Simulation summary

amorphous gallium-zinc oxide (1:1 Ga:Zn), Zn atom (bonded to 5 O; to 4 O without the defect; 2.83 Å from the defect) at an O vacancy (charge +2; the missing O was bonded to 1 Ga and 2 Zn; nearest metals Zn at 1.9 Å, Ga at 2.4 Å, Zn at 2.4 Å, Ga at 2.7 Å and Zn at 2.8 Å)
functional: DFT-r2SCAN
remark: such values missed their lab check; a learned potential made the glass; the sign means little, as η is near 1
⁶⁷Zn quadrupolar coupling constant C_Q: -12.1 MHz
electric-field-gradient (EFG) asymmetry η: 0.94

amorphous gallium-zinc oxide (1:5 Ga:Zn), Zn atom (bonded to 4 O; 3.85 Å from the defect) (the higher in coupling of 2 such) at an O vacancy (charge 0; the missing O was bonded to 4 Zn; nearest metals Zn at 1.3 Å, Zn at 1.7 Å, Zn at 1.8 Å, Zn at 2.9 Å and Zn at 3.5 Å)
functional: DFT-r2SCAN
remark: such values missed their lab check; a learned potential made the glass
⁶⁷Zn quadrupolar coupling constant C_Q: 19.7 MHz
electric-field-gradient (EFG) asymmetry η: 0.15

amorphous indium-zinc oxide (1:5 In:Zn), Zn atom (bonded to 4 O; to 5 O without the defect; 3.32 Å from the defect) at an O vacancy holding two H (charge 0; as two H on metals; the missing O was bonded to 2 In and 2 Zn; nearest metals Zn at 1.9 Å, In at 2.2 Å, In at 2.5 Å, Zn at 2.7 Å and Zn at 3.6 Å)
functional: DFT-r2SCAN
remark: such values missed their lab check; a learned potential made the glass
⁶⁷Zn quadrupolar coupling constant C_Q: 25.9 MHz
electric-field-gradient (EFG) asymmetry η: 0.27

amorphous indium-zinc oxide (1:3 In:Zn), Zn atom (bonded to 4 O at 1.94 to 2.04 Å), melt-quench model no. 7, without defects
functional: LAK on r²SCAN geometries
remark: such values missed their lab check; a learned potential made the glass
⁶⁷Zn quadrupolar coupling constant C_Q: 18.2 MHz

amorphous gallium-zinc oxide (1:2 Ga:Zn), Zn atom (bonded to 4 O; 3.47 Å from the defect) at an O vacancy holding one H (charge -1; as H on metal; the missing O was bonded to 1 Ga and 3 Zn; nearest metals Ga at 1.8 Å, Zn at 2.1 Å, Zn at 2.2 Å, Zn at 2.8 Å and Zn at 3.2 Å)
functional: LAK on r²SCAN geometries
remark: such values missed their lab check; a learned potential made the glass; metals trap two of the electrons, and in HSE06 such forms are almost never as stable as charge +1
⁶⁷Zn quadrupolar coupling constant C_Q: 34.3 MHz